First-principles data

r2SCAN meta-GGA gives Y3Si5 [No. 43] a formation energy per atom of -0.7 eV atom⁻¹.

DFT (PBEsol) predicts that Sc4Mg3 [I4/mmm] has a density ρ of 2.59 g/cm³, a signed distance to the hull of all other phases (positive above) of 1 meV atom⁻¹ and an electronic DOS g(E_F) of 1.22 per eV per atom.

r2SCAN+rVV10 predicts that the (0001) surface of Hf5Si3 [P63/mcm] has a surface energy γ of 2.3 J/m².

r2SCAN meta-GGA gives AlZr31N32 [Pm-3m] a shear modulus of 159 GPa and a modulus of elasticity of 397 GPa.

r2SCAN+rVV10 predicts that L11 PdAg [No. 166] has a magnetic moment of 0.0 Bohr magnetons per atom.

the study of doping limits (r2SCAN, against HSE06's band edges) predicts that Bi5CuS8 [No. 5] has an n-type doping limit (E_CBM − E_F) of -0.06 eV, a p-type pinning level E_pin − E_VBM of 0.58 eV and a higher of the two doping limits, each measured into the gap from its band edge of 0.58 eV.

DFT-LDA gives LaPd6Si4 [No. 187] a formation energy per atom of -0.9 eV atom⁻¹.

the study of a defect (r2SCAN, along one configuration coordinate) gives Ag on Zn's site in ZnH2C4O4 [C2/c] a FWHM of the defect emission band at room temperature of 0.56 eV and a Huang-Rhys factor of the defect of 9.9.